Calculated properties

| formula | case | theory | remark | result |
|---|---|---|---|---|
| amorphous Ga-Zn oxide (Ga:Zn = 1:2) | Zn atom (bonded to 4 O; 3.58 Å from the defect) at an O vacancy holding one H (charge -1; as H on metal; the missing O was bonded to 2 Ga and 1 Zn; nearest metals Zn at 1.6 Å, Ga at 1.8 Å, Zn at 3.0 Å, Ga at 3.2 Å and Zn at 3.3 Å) | HSE06 on r2SCAN geometries | such values missed their lab check; a learned potential made the glass; metals trap two of the electrons, and in HSE06 such forms are almost never as stable as charge +1 | electric quadrupole interaction constant C_Q(⁶⁷Zn) 19.2 MHz |
| C on As's site in free-standing monolayer arsenene (buckled honeycomb) | - | r2SCAN+rVV10 | not checked against measurements | formation energy when neutral (from graphite and solid As) 2.96 eV; formation energy when neutral (with As from the monolayer itself and the rest from the elements) 3.05 eV |
| lone iridium (Ir) atom on free-standing pristine monolayer h-BN, lattice stretched 4% in both in-plane directions | saddle-point geometry for through-sheet diffusion | r2SCAN+rVV10 | - | sheet deformation energy 10.16 eV |
| gas-phase negative ion formation via e⁻ + ReO3F → ReO3 + F⁻ | - | r2SCAN-D4//ωB97X-D3(BJ) | not checked against measurements | minimum energy thermochemically required for the reaction at 0 K 2.36 eV |
| O-substituted N site in an a-ZrO2 stack with TiN(001) electrodes on both sides and 5.2 more O per square nanometre | 4.3 angstrom beneath interface no. 1 within the electrode, bonding partners 6 Ti, 8.6×10¹³ per square centimetre | LAK | one site in one model; only its sign was checked against measurements | shift of the metal/oxide barrier for electrons (positive toward higher effective work function) -0.01 eV |
| *SiBr3Cl → *SiBr3 + *Cl on NbSi2(10-12) (Si-terminated) | - | optB88-vdW//rev-vdW-DF2 | not checked against measurements | energy of reaction with all species adsorbed separately -1.26 eV |
| C6H12NO4⁻ in water | singlet, protonated at alcohol O ×2; ligand, in any protonation state: bicinate | B3LYP-D4/C-PCM with 12 explicit outer waters | - | average number of solute–outer water hydrogen bonds with the solute as donor 0.0; average number of solute–outer water hydrogen bonds with the solute as acceptor 7 |
| single Nb atom on freestanding monolayer h-BN with one B vacancy | adsorbed state, relaxed | r2SCAN+rVV10 | this method missed its lab check | distance from the sheet's mid-plane 1.37 Å |
| 4H-SiC | defect pair of a boron substitutional on carbon and the carbon vacancy, ground-state configuration along the migration path | DFT-PBEsol | a rival form or path lies close; not checked against measurements | minimum eigenvalue of the elastic dipole tensor P(q = +1), electron chemical potential at the VBM (positive for a defect that expands the host) 3.7 eV; intermediate principal value of the elastic dipole tensor (positive = expansive) for charge state +1, Fermi level at the VBM 4.4 eV; largest principal value of the elastic dipole tensor in charge state +1 with the Fermi level at the VBM (positive for lattice expansion) 8.0 eV |
| Si(100)-2×1 surface saturated with H–Si–Si–OH dimers, all oriented the same way within a row | intact adsorbed aniline, θ = 0.85 nm⁻² | r2SCAN on r2SCAN+rVV10 geometries | - | vacuum-level shift upon adsorption (vs. the adsorbate-free surface) -0.23 eV |
| amorphous Al2O3 with a surface fluorine density of 7.2 nm⁻² | surface Al atom (bonded to F and 4 O, and to O of the adsorbate; 1.8 Å below the adsorbate-free surface's top heavy atom) beside intact adsorbed MeOH, θ = 0.90 nm⁻² | r2SCAN+rVV10 | one small patch, and a learned potential made the glass; the surface is metastable, as it has a lower form | bond length d(Al-F) 1.82 Å; shortest Al-O bond distance 1.84 Å; maximum Al–O bond length 2.09 Å; interatomic distance of the Al-O bond (substrate to adsorbate) 1.93 Å |
| amorphous Si3N4 with 4.3 NH2 and 4.3 NH per nm² | reaction N-H* + HfCl4 → N-HfCl3* + HCl (first ligand exchange), 1.16 nm² cell | ωB97M-V//r2SCAN+rVV10 | not checked against measurements; its edge-sharing tetrahedra may be unusually reactive; one patch of a glass that a learned potential made | E_rxn (separated products vs. separated reactants) -0.77 eV; reaction energy excluding product desorption (separated reactants to adsorbed products) -1.15 eV; product desorption energy 0.38 eV |